Simulation summary

When an O atom (bonded to 1 In and 2 Ga; 2.92 Å from the defect) at an O vacancy (charge 0; the missing O was bonded to 3 In and 1 Zn; nearest metals Zn at 1.8 Å, In at 1.9 Å, In at 2.1 Å, In at 2.2 Å and In at 3.6 Å) in amorphous phase of In-Ga-Zn-O with 2:1:1 cation stoichiometry is calculated with LAK on r²SCAN geometries (remark: such values missed their lab check; a learned potential made the glass; includes a lasting rearrangement of the glass), the ¹⁷O QCC (C_Q) is 4.55 MHz.
We ran r2SCAN on an O atom (bonded to 3 In; 2.06 Å from the defect) at an O vacancy holding two H (charge +2; as one H on metal and a hydroxyl; the missing O was bonded to 1 In and 3 Zn; nearest metals In at 2.0 Å, Zn at 2.1 Å, Zn at 2.3 Å, Zn at 2.8 Å and Zn at 3.1 Å) in amorphous In-Ga-Zn oxide (In:Ga:Zn = 3:1:1) (remark: such values missed their lab check; a learned potential made the glass) and found that its ¹⁷O QCC (C_Q) is 4.12 MHz and its electric field gradient asymmetry parameter is 0.72.
When an O atom (bonded to 1 In, 1 Ga and 1 Zn; 3.71 Å from the defect) at an O vacancy holding one H (charge -1; as H on metal; the missing O was bonded to 2 In, 1 Ga and 1 Zn; nearest metals In at 1.9 Å, Ga at 1.9 Å, Zn at 2.0 Å, In at 2.7 Å and Ga at 3.6 Å) in amorphous InGaZnO₄ quenched at 270 K/ps is calculated with LAK on r²SCAN geometries (remark: such values missed their lab check; a learned potential made the glass; it may ionize in a larger cell; metals trap two of the electrons, and in HSE06 such forms are almost never as stable as charge +1), the ¹⁷O QCC (C_Q) is 5.15 MHz.
When an O atom (bonded to 3 Ga at 1.83 to 1.97 Å) in amorphous phase of In-Ga-Zn-O with 1:4:1 cation stoichiometry (defect-free, quenched sample 2) is calculated with HSE06 on r²SCAN geometries (remark: such values missed their lab check; a learned potential made the glass), the ¹⁷O QCC (C_Q) is -4.89 MHz.
When an O atom (bonded to 2 In and 2 Zn; 3.57 Å from the defect) at interstitial H (charge -1; as a hydroxyl; nearest metals Ga at 2.4 Å, Ga at 2.6 Å, Zn at 2.6 Å, In at 2.7 Å and In at 2.8 Å) in amorphous In-Ga-Zn oxide (In:Ga:Zn = 5:1:3) is calculated with LAK on r²SCAN geometries (remark: such values missed their lab check; a learned potential made the glass; it may ionize in a larger cell; metals trap two of the electrons, and in HSE06 such forms are almost never as stable as charge +1; includes a lasting rearrangement of the glass), the ¹⁷O QCC (C_Q) is 2.51 MHz.
We ran HSE06 on r²SCAN geometries on an O atom (bonded to 1 Ga and 2 Zn; 2.62 Å from the defect) at interstitial H (charge -1; as H on metal; nearest metals Zn at 1.7 Å, In at 2.0 Å, Ga at 2.9 Å, Zn at 2.9 Å and Zn at 3.2 Å) in amorphous In-Ga-Zn oxide (In:Ga:Zn = 3:1:2) (remark: such values missed their lab check; a learned potential made the glass; usually not the lowest form at this charge) and found that its ¹⁷O QCC (C_Q) is 5.23 MHz.
When an O atom (bonded to 4 In; 2.99 Å from the defect) at an O vacancy (charge +2; the missing O was bonded to 3 In and 1 Zn; nearest metals In at 2.5 Å, In at 2.5 Å, In at 2.6 Å, Zn at 2.7 Å and In at 3.3 Å) in amorphous phase of In-Ga-Zn-O with 10:1:1 cation stoichiometry is calculated with HSE06 on r²SCAN geometries (remark: such values missed their lab check; a learned potential made the glass), the ¹⁷O QCC (C_Q) is 2.17 MHz.
We ran HSE06 on r²SCAN geometries on an O atom (bonded to 4 Zn; 3.58 Å from the defect) at an O vacancy (charge 0; the missing O was bonded to 1 In and 3 Zn; nearest metals Zn at 1.6 Å, Zn at 1.7 Å, In at 2.2 Å, Zn at 2.6 Å and Zn at 3.1 Å) in a-In-Zn-O (cation ratio In:Zn = 1:5) (remark: such values missed their lab check; a learned potential made the glass) and found that its ¹⁷O QCC (C_Q) is 2.84 MHz.
When an O atom (bonded to 3 In; 2.80 Å from the defect) at an O vacancy holding two H (charge +2; as one H on metal and a hydroxyl; the missing O was bonded to 4 In; nearest metals In at 2.1 Å, In at 2.2 Å, In at 2.3 Å, In at 2.7 Å and In at 3.6 Å) in amorphous phase of In-Ga-Zn-O with 4:1:1 cation stoichiometry is calculated with r2SCAN (remark: such values missed their lab check; a learned potential made the glass; includes a lasting rearrangement of the glass), the ¹⁷O QCC (C_Q) is 5.46 MHz and the electric field gradient asymmetry parameter is 0.45.
We ran r2SCAN on an O atom (bonded to 4 In; 3.42 Å from the defect) at an O vacancy (charge 0; the missing O was bonded to 3 In; nearest metals In at 1.9 Å, In at 2.5 Å, In at 2.5 Å, In at 3.1 Å and In at 3.3 Å) in amorphous In-Zn oxide (In:Zn = 5:1) (remark: such values missed their lab check; a learned potential made the glass; it may ionize in a larger cell) and found that its ¹⁷O QCC (C_Q) is -2.19 MHz and its electric field gradient asymmetry parameter is 0.19.
When an O atom (bonded to 1 In, 1 Ga and 2 Zn; 2.72 Å from the defect) at interstitial H (charge +1; as a hydroxyl; nearest metals Zn at 2.2 Å, Zn at 2.3 Å, Zn at 2.4 Å, In at 2.8 Å and In at 2.9 Å) in amorphous In-Ga-Zn oxide (In:Ga:Zn = 5:1:6) is calculated with r2SCAN (remark: such values missed their lab check; a learned potential made the glass), the ¹⁷O QCC (C_Q) is -2.36 MHz and the electric field gradient asymmetry parameter is 0.79.
We ran LAK on r²SCAN geometries on an O atom (bonded to 2 In and 1 Ga; to 3 In and 1 Ga without the defect; 1.78 Å from the defect) at interstitial H (charge +1; as a hydroxyl; nearest metals In at 2.7 Å, In at 2.7 Å, In at 2.7 Å, Ga at 3.0 Å and In at 3.3 Å) in a-In-Ga-O (cation ratio In:Ga = 1:1) (remark: such values missed their lab check; a learned potential made the glass) and found that its ¹⁷O QCC (C_Q) is 3.51 MHz.
When an O atom (bonded to 4 In; 3.28 Å from the defect) at an O vacancy (charge +2; the missing O was bonded to 3 In and 1 Ga; nearest metals Ga at 2.1 Å, In at 2.4 Å, In at 2.6 Å, Ga at 3.2 Å and In at 3.3 Å) in amorphous In-Ga oxide (In:Ga = 2:1) is calculated with LAK on r²SCAN geometries (remark: such values missed their lab check; a learned potential made the glass), the ¹⁷O QCC (C_Q) is 3.08 MHz.
When an O atom (bonded to 2 In and 1 Ga at 1.86 to 2.11 Å) (the lower in coupling of 2 such) in amorphous phase of In-Ga-Zn-O with 3:2:1 cation stoichiometry (defect-free, quenched sample 2) is calculated with LAK on r²SCAN geometries (remark: such values missed their lab check; a learned potential made the glass), the ¹⁷O QCC (C_Q) is 4.78 MHz.
We ran r2SCAN on an O atom (bonded to 4 In at 2.11 to 2.37 Å) in amorphous In2O3 (defect-free, quenched sample 2) (remark: such values missed their lab check; a learned potential made the glass) and found that its ¹⁷O QCC (C_Q) is 1.83 MHz and its electric field gradient asymmetry parameter is 0.84.
When an O atom (bonded to 1 In, 1 Ga and 2 Zn; 2.82 Å from the defect) at an O vacancy (charge +2; the missing O was bonded to 2 In and 1 Zn; nearest metals In at 2.3 Å, In at 2.4 Å, Zn at 2.8 Å, In at 2.8 Å and In at 3.1 Å) in amorphous phase of In-Ga-Zn-O with 2:1:2 cation stoichiometry is calculated with HSE06 on r²SCAN geometries (remark: such values missed their lab check; a learned potential made the glass), the ¹⁷O QCC (C_Q) is 2.51 MHz.
When an O atom (bonded to 4 Zn; 2.08 Å from the defect) at interstitial H (charge +1; as a hydroxyl; nearest metals Zn at 2.3 Å, Zn at 2.4 Å, Zn at 2.5 Å, Zn at 2.6 Å and In at 2.7 Å) in amorphous phase of In-Ga-Zn-O with 1:1:4 cation stoichiometry is calculated with HSE06 on r²SCAN geometries (remark: such values missed their lab check; a learned potential made the glass), the ¹⁷O QCC (C_Q) is 2.05 MHz.
When an O atom (bonded to 4 In; 2.92 Å from the defect) at interstitial H (charge -1; as H on metal; nearest metals In at 1.9 Å, In at 2.0 Å, Ga at 2.6 Å, Ga at 3.1 Å and In at 3.1 Å) in amorphous phase of In-Ga-Zn-O with 2:2:1 cation stoichiometry is calculated with HSE06 on r²SCAN geometries (remark: such values missed their lab check; a learned potential made the glass; usually not the lowest form at this charge), the ¹⁷O QCC (C_Q) is 2.61 MHz.
We ran LAK on r²SCAN geometries on an O atom (bonded to 2 In and 1 Ga at 1.89 to 2.11 Å) in amorphous phase of In-Ga-Zn-O with 1:1:2 cation stoichiometry (defect-free, quenched sample 3) (remark: such values missed their lab check; a learned potential made the glass) and found that its ¹⁷O QCC (C_Q) is 5.25 MHz.
When an O atom (bonded to 3 Ga; to 1 In and 2 Ga without the defect; 3.34 Å from the defect) at an O vacancy (charge 0; the missing O was bonded to 3 In and 1 Ga; nearest metals Ga at 1.7 Å, In at 2.2 Å, In at 2.5 Å, In at 2.6 Å and Zn at 3.1 Å) in amorphous phase of In-Ga-Zn-O with 1:3:2 cation stoichiometry is calculated with LAK on r²SCAN geometries (remark: such values missed their lab check; a learned potential made the glass), the ¹⁷O QCC (C_Q) is -3.09 MHz.
We ran HSE06 on r²SCAN geometries on an O atom (bonded to 3 Ga; 3.70 Å from the defect) at an O vacancy holding two H (charge 0; as two H on metals; the missing O was bonded to 2 Ga and 2 Zn; nearest metals Zn at 1.8 Å, Ga at 2.0 Å, Ga at 2.1 Å, Zn at 2.3 Å and Ga at 3.3 Å) in a-Ga-Zn-O (cation ratio Ga:Zn = 5:1) (remark: such values missed their lab check; a learned potential made the glass; the sign means little, as η is near 1) and found that its ¹⁷O QCC (C_Q) is 5.92 MHz.
When an O atom (bonded to 4 Zn; 3.04 Å from the defect) at interstitial H (charge -1; as H on metal; nearest metals Zn at 1.7 Å, Zn at 1.7 Å, Zn at 2.8 Å, Ga at 2.8 Å and Zn at 3.1 Å) in a-Ga-Zn-O (cation ratio Ga:Zn = 1:2) is calculated with r2SCAN (remark: such values missed their lab check; a learned potential made the glass; usually not the lowest form at this charge; the sign means little, as η is near 1), the ¹⁷O QCC (C_Q) is -3.13 MHz and the electric field gradient asymmetry parameter is 0.94.
We ran r2SCAN on an O atom (bonded to 1 In and 2 Ga at 1.81 to 2.07 Å) in amorphous In-Ga oxide (In:Ga = 1:5) (defect-free, quenched sample 2) (remark: such values missed their lab check; a learned potential made the glass) and found that its ¹⁷O QCC (C_Q) is 5.29 MHz and its electric field gradient asymmetry parameter is 0.71.
When an O atom (bonded to 2 Ga and 1 Zn; 2.40 Å from the defect) at an O vacancy holding one H (charge -1; as H on metal; the missing O was bonded to 1 In and 2 Ga; nearest metals In at 1.6 Å, Ga at 1.7 Å, Ga at 2.0 Å, Zn at 3.4 Å and In at 3.8 Å) in amorphous In-Ga-Zn oxide (In:Ga:Zn = 1:2:1) is calculated with LAK on r²SCAN geometries (remark: such values missed their lab check; a learned potential made the glass; metals trap two of the electrons, and in HSE06 such forms are almost never as stable as charge +1), the ¹⁷O QCC (C_Q) is 4.38 MHz.